| crystal | space group | case | method | remark | result | experimental value |
|---|---|---|---|---|---|---|
| delafossite ScCuO2 | R-3m | +1.5% shear strain between [11-20] and [1-100] | DFT (PBEsol) | - | lowest optical phonon frequency at Γ (imaginary shown as negative) 131.4 cm-1; orientationally averaged electronic relative permittivity εr,∞ 6.067; direction-averaged n(0) 2.463 | - |
| lanthanum indium nitride LaInN2 | P4/mmm | at 3 GPa | DFT (PBEsol) | - | mean atomic volume 15.4 A^3/atom | - |
| aluminum bismuth iron oxide AlBiFe2O6 | R3 | - | PBE+U | - | total magnetic moment per atom 0.00 Bohr magnetons per atom | - |
| molybdenum telluride MoTe2 | - | nanosheet, +1.6% uniaxial strain in its plane, at right angles to a shortest lattice vector | DFT-LDA | - | lowest optical phonon frequency at Γ (imaginary shown as negative) 119.3 cm-1 | - |
| orthorhombic perovskite LaYO3 | - | - | HSE03 | - | computed smallest direct gap 6.097 eV | - |
| vanadium tin sulfide VSnS4 | P2/m | - | HSE06 hybrid DFT | not the ground state | largest single-site spin moment (m_max) 1.153 Bohr magnetons | - |
| Ga2AlPAs2 | Imm2 | +0.5% biaxial strain in the (001) plane | DFT (PBE) | without LO-TO splitting | maximum zone-center phonon frequency (no LO-TO splitting) 400 cm-1 | - |
| alpha-SnS | Pnma | - | rev-vdW-DF2 | - | conduction-band effective mass 0.19 m_e | electron mass = 0.45 m_e (orthorhombic, density-of-states) |
| indium aluminum arsenide In3AlAs4 | Cm | -1% uniaxial strain along [100] | TPSS | - | computed smallest direct gap 0.162 eV | - |
| Co3Pt2Cu3 | P-4m2 | +1.5% uniaxial strain along [001] | MACE-MPA-0 (machine-learned potential) | - | strain energy 1.069 meV atom⁻¹; σ_uniaxial (tensile > 0) 1.834 GPa | - |
| Ag-Al compound AgAl3 | C2/m | -0.8% biaxial strain in the (001) plane | DFT (PBEsol) | - | strain energy 0.761 meV atom⁻¹; average in-plane stress (tensile positive) -0.935 GPa | - |
| holmium boride HoB2 | P6/mmm | +2% biaxial strain in the (0001) plane, other dimensions held | PBE+U | - | computed band-gap energy 0.00 eV | - |